compound	space group	system	theory	remark	result
a-In–Ga–Zn–O with cation ratio In:Ga:Zn = 2:1:2	-	Ga atom (with a share of the trapped electrons; neighbours O at 1.86, 1.95 and 1.98 Å; nearest metal In at 2.62 Å; 1.84 Å from the defect) at an O vacancy holding one H (charge -1; as H on metal; the missing O was bonded to 3 In and 1 Ga; nearest metals Ga at 1.8 Å, In at 2.2 Å, In at 2.4 Å, In at 2.5 Å and Ga at 3.4 Å)	r²SCAN ΔSCF	not checked against measurements; a learned potential made the glass; it may ionize in a larger cell; metals trap two of the electrons, and in HSE06 such forms are almost never as stable as charge +1; without the cell's charged background, about 0.2 eV higher per unit of positive charge	Ga 2p core-level shift (CLS) from the mean Ga binding energy in the pristine film -0.32 eV
H$_3$PO$_4$-induced splitting of Ge(OH)$_3$-OGe(OH)$_3$ (GeO$_2$ model cluster) at its Ge–O bond under aqueous conditions	-	cluster-continuum, 1 added explicit waters, etchant at 1 M, addition–elimination via an adduct	PBE0-D3(BJ)/SMD//B3LYP-D4	this method missed its lab check	overall free-energy barrier ΔG‡ (25 °C, largest climb from the reactants or any earlier minimum) 46.3 kJ mol⁻¹; log10(k$_{Eyring}$/s⁻¹) per bond at 25 °C with 1 mol/L etchant 4.7
H$_2$O* → OH* + H* on Mo(110) already carrying 1.7 × 10¹⁴ C$_6$H$_6$/cm²	-	1.75 nm² surface supercell	r²SCAN+rVV10//rev-vdW-DF2	the same calculation in rev-vdW-DF2 missed its lab check on clean surfaces' barriers; any barrier to entering the layer is left out	saddle-point energy with respect to the gaseous reactant -0.34 eV
intermediate of the gas-phase oxidative addition NbCp(CO)3 + SiH2Cl2 → NbH(SiHCl2)Cp(CO)3	-	spin singlet, original and newly formed bonds coexisting	ωB97X-D3(BJ)	-	Si–H distance (bond broken in the reaction) 1.79 Å; Mayer bond order (MBO) of the Si–H bond cleaved during the reaction 0.32; Nb-Si internuclear distance for the bond formed in going from reactants to products 2.59 Å; Mayer bond order of the Nb–Si bond formed in the reaction 0.71; Nb-H internuclear distance for the bond formed in going from reactants to products 1.81 Å; Mayer bond order of the Nb–H bond formed in the reaction 0.50
otherwise uncovered (110) surface of InP	-	reaction H2(g) + CH3* → H* + CH4(g) (exchange with a surface group; the molecule's H atom bonds to the surface group's C atom, and the rest of the molecule stays on the surface) at a surface In atom, H on an adjacent P, 1.47 nm² surface cell	transition-state theory on rev-vdW-DF2//r²SCAN+rVV10	not checked against measurements	decadic logarithm of the rate per available site in 1/s, from the gas phase over the barrier, at 1 Torr and 400 °C -5.5; decadic logarithm of the rate per available site in 1/s, from the gas phase over the barrier, at 1 Torr and 550 °C -3.9; decadic logarithm of the rate per available site in 1/s, from the gas phase over the barrier, at 1 Torr and 700 °C -2.8
interface model of orthorhombic Hf$_{0.5}$Zr$_{0.5}$O$_2$(100) on a-SiO$_2$	-	Zr atom (bonded to 6 O at 2.06 to 2.21 Å and 1 F at 2.07 Å; bonded to the added F; 1.6 Å into the orthorhombic Hf0.5Zr0.5O2 from the interface) at an O vacancy with added F (charge +1; 0.7 Å into the orthorhombic Hf0.5Zr0.5O2 from the interface) in a stack	PBEsol ΔSCF on HSE06 geometries	atoms' shifts narrowly missed their lab check; one small model of the interface; the alloy is an ordered stand-in	Zr 3d binding energy shift with respect to the same atom without the defect 0.73 eV; Zr 3d binding-energy shift excluding final-state screening, vs. the same atom with no defect 0.72 eV; Zr 3d chemical shift due to final-state effects, relative to the same atom in the defect-free system 0.01 eV
acetylacetone (enol) adsorbed on α-cristobalite SiO2(101) with 4.9 OCH3 per nm²	-	not dissociated, surface concentration 0.61E14 cm-2	ωB97M-V//r²SCAN+rVV10	not checked against measurements; distant slab atoms move, so it may depend on the cell's size	energy of adsorption, negative when adsorption is favorable -0.52 eV
Zn on the Si site near the a-SiO$_2$/a-InGaZnO$_4$ heterointerface (interface model 2)	-	1.6 Å into the amorphous SiO2 from interface 2, at a site bonded to 4 O, Fermi level at the VBM of amorphous InGaZnO4, against hcp Zn and Si	HISS	one site in one model; includes a wider rearrangement of the stack; not converged with the cell's size; a hybrid's energy for a metal is a doubtful reference; not checked against measurements	formation energy, charge state +2 4.84 eV; formation energy, charge state +1 5.76 eV; formation energy, charge state 0 7.66 eV; formation energy, charge state -2 11.04 eV
GaAl3P4	P-43m	C on Ga's site, an ordered alloy	DD-RSH-CAM	this method missed its lab check	max. stable charge state q 1 e; lowest value of q among the stable charge states -1 e
the reaction AlH3(N(CH3)3)* → AlH3* + N(CH3)3* on Al-terminated RuAl(100) precovered with 2.5 acac per nm²	-	1.61 nm² cell, acac: acetylacetonate	rev-vdW-DF2	this method missed its lab check on clean surfaces' barriers; the barrier may be too high, as the path starts above the reactants' lowest state; the clean surface's cell may differ in width	change in apparent activation energy relative to the clean surface, both measured from the gas phase 0.60 eV
zinc-blende GaAs	F-43m	Ga on As's site next to Mg on Ga's site, in its lowest form at each charge	DD-r²SCAN	-	lowest eigenvalue of the elastic dipole tensor in charge state 0 (positive for lattice expansion) 0.0 eV; P$_2$ (q = 0), elastic dipole tensor eigenvalue with P$_1$ ≤ P$_2$ ≤ P$_3$ (positive for expansion) 6.2 eV; maximum eigenvalue of the elastic dipole tensor P$_{ij}$ for q = 0 (positive = expansive) 11.3 eV
monoclinic zirconium(IV) oxide	P2$_1$/c	$\mathrm{C_{O}}$-$\mathrm{Mg_{Zr}}$, charge +1, spin 1/2, on the O site with 3 Zr at a mean 2.09 Å, about C1 symmetry, nucleus: C with 2 O at 1.36 to 1.40 Å, 1 Mg at 2.10 Å and 1 Zr at 2.36 Å, part of the defect and with the most spin	r²SCAN on HSE06 geometries	this charge is never the stable one; in a test radical the isotropic part was over 25% off the all-electron value	isotropic ¹³C hyperfine coupling constant 123 MHz; dipolar ¹³C hyperfine coupling constant T (A∥ = a$_{iso}$ + 2T) 64.8 MHz
8-formula-unit perovskite BaTiO$_3$ cell containing 1 Zn and 2 Nb in place of Ti atoms	-	minimum-energy arrangement among those tried, cell and ions relaxed to zero stress, Cm, pseudocubic directions a ≤ b ≤ c, single-domain state, fixed cell, 0 K	r²SCAN+rVV10 with PBEsol's Born charges and ε∞	this method missed its lab check; the cell is polar, so this may be a frozen ferroelectric's response	average static dielectric constant 68.6; static dielectric constant ε$_0$ in the a direction 117; static dielectric constant along b 44.3; static relative permittivity along the c axis 44.3
a-In–Ga–Zn–O with cation ratio In:Ga:Zn = 1:1:2	-	Zn atom (bonded to 5 O; to 4 O without the defect; 1.85 Å from the defect) at an O vacancy (charge +2; the missing O was bonded to 2 In and 2 Zn; nearest metals Zn at 1.8 Å, In at 2.3 Å, In at 2.3 Å, Zn at 2.8 Å and Ga at 3.3 Å)	r2SCAN meta-GGA	such values missed their lab check; a learned potential made the glass	C_Q(⁶⁷Zn) -17.5 MHz; electric field gradient asymmetry parameter 0.73
hexagonal lanthanum sesquioxide	-	$\mathrm{F_{O}}$-$\mathrm{V_{La}}$, charge -3, spin 1/2, on the O site with 4 La at a mean 2.39 Å, about Cs symmetry, nucleus: La with 7 O at 2.33 to 2.70 Å, 3.87 Å from the atom with the most spin, mean of 2 alike	HSE06 hybrid DFT	hardly checked against measurements for such a metal; the orbital term is left out, and may be large; the isotropic part lacks core polarization	smallest-magnitude principal value of the ¹³⁹La hyperfine tensor 17.2 MHz; intermediate-magnitude principal value of the HFC tensor A(¹³⁹La) 17.8 MHz; principal ¹³⁹La hyperfine coupling of largest magnitude 18.4 MHz
hydroxylated (111)-oriented slab of bixbyite Y$_2$O$_3$ with 3.1 bridged OH groups per nm²	-	O atom (in C5HF6O2; bonded to C, and to Y of the surface; one of 2 alike) of reacted hexafluoroacetylacetone (enol) (split into C5HF6O2 (on Y) and H (on O)), adsorbate coverage of 0.52 per nm²	HSE06 ΔSCF on r²SCAN+rVV10 geometries	not checked against measurements; other products may be lower; less sure, as electrons probably drifted into a level that the hole pulls down	O 1s XPS binding-energy shift relative to O bonded to C in gaseous 1,1,1,5,5,5-hexafluoro-2,4-pentanedione -2.71 eV